DFT results

## amorphous In-Ga-Zn oxide (In:Ga:Zn = 5:1:3), O atom (bonded to 3 In and 1 Zn; 2.60 Å from the defect) at an O vacancy holding one H (charge +1; as H on metal; the missing O was bonded to 3 In and 1 Zn; nearest metals Zn at 1.6 Å, In at 2.1 Å, In at 2.6 Å, Zn at 3.0 Å and In at 3.0 Å)
LAK on r²SCAN geometries results
remark: such values missed their lab check; a learned potential made the glass
C_Q(¹⁷O): 2.24 MHz

## Cu (111), bare, reaction [C4H10N]* + Hf(NMe2)4 → NMe2* + [C4H10N]Hf(NMe2)3 (Hf(NMe2)4 = tetrakis(dimethylamido)hafnium) at a full inhibitor layer of butylamine (bound by BuNH2 → C4H10N* + ½ H2; 6.1 per nm²), 1.48 nm² periodic slab, gas held at 10 Pa
transition-state theory on optB88-vdW//r²SCAN+rVV10 results
remark: not checked against measurements; a surface atom is drawn up, over an unknown barrier; an inhibitor lifts off the surface, over an unknown barrier; from a constrained structure, not a true saddle; includes a rearrangement of the surface; the top may be a constrained point on the way into the layer; with estimated vibrations
Arrhenius activation energy of the surface reaction starting from the adsorbed state at 250 °C: 2.91 eV
log10 of the surface reaction rate constant relative to the adsorbed state, k in s⁻¹, T = 250 °C: -18.1
log10 of the reaction probability at 250 °C: -32.0

## Zn-substituted rutile TiO2 (8-f.u. supercell, 2 Zn_Ti, 2 oxygen vacancies), lowest-energy arrangement identified, zero stress, space group P1, ideal rutile cell setting with a ≤ b
DFT-PBEsol results
remark: the same calculation in PBEsol on the r2SCAN+rVV10 structure missed its lab check; the rutile cell is probably only metastable
ε∞,aa: 5.63
b-axis optical permittivity: 5.60
electronic (ion-clamped) permittivity along c: 6.09

## gaseous SiOCl, name: chlorooxosilicon
binary-encounter-Bethe (BEB) theory on Hartree-Fock orbitals with an ωB97M-V threshold results
maximum total EI cross section: 7.01 Å²

## amorphous SiO2 with 4.1 OH per nm², reaction O-H* + SiCl4 → O-SiCl3* + HCl, 1.45 nm² cell, gas at 10 Pa
transition-state theory on HSE06-D3(BJ)//r²SCAN+rVV10 results
remark: not checked against measurements; one patch of a glass that a learned potential made; the slab has a lower form
Arrhenius desorption energy E_des of the gaseous product, T = 250 °C: 0.28 eV
log10(k_des/s⁻¹) of the gaseous product at 250 °C: 12.6

## amorphous HfO2 film surface with an areal OH density of 6.7/nm², inhibitor layer of trimethylamine (bound by NMe3 → NMe3*), 0.8 molecules per nm² in a 1.19 nm² surface cell
transition-state theory on r²SCAN+rVV10 results
remark: this method missed its lab check on layers' densities and losses; one patch of a glass that a learned potential made; this layer may not form
150 °C rate constant for desorption as the intact molecule, as log10(k/s⁻¹): 4.4
250 °C rate constant for desorption as the intact molecule, as log10(k/s⁻¹): 6.9
350 °C rate constant for desorption as the intact molecule, as log10(k/s⁻¹): 8.5
450 °C rate constant for desorption as the intact molecule, as log10(k/s⁻¹): 9.7

## one Re atom on free-standing pristine monolayer 1H-WS2, at the transition state for passing through
r²SCAN+rVV10 results
absolute out-of-plane displacement from the sheet mid-plane: 0.61 Å
Bader charge of Re: 0.64 e
Hirshfeld atomic spin moment, Re: 0.64 μB
spin moment of the whole cell (N↑ − N↓): 1 μB
shortest Re-S distance: 2.26 Å
shortest Re-W distance: 2.46 Å

## ZrHfO4 (Pc, #7), defect pair of a H interstitial and a H interstitial, polar orthorhombic phase, Hf and Zr in alternate (001) planes, charge 0, C1 symmetry, local vibrational mode: the 2nd highest of 4, a rattling of H2 mixed with its rotation, which is far from harmonic
DFT (r2SCAN) results
isotope shift of the harmonic frequency on replacing both H atoms of the defect with D: -327.8 1/cm
harmonic H/D frequency ratio with both H atoms of the defect replaced by D: 1.386